- t-HfO2 (001) slab in vacuum (P42/nmc, 6 cation layers), indexed on a 3.6 × 3.6 × 5.2 Å cell, with 1 × (O added as a peroxide) on each face per 25 Å² cell: r2SCAN+rVV10 (remark: not checked against measurements; it may have no barrier to the lower form; only metastable; the k-mesh can miss a band edge) electron affinity (from the bulk band edge, face with the higher vacuum level) 3.13 eV, electron affinity (from the bulk band edge, face with the lower vacuum level) 3.02 eV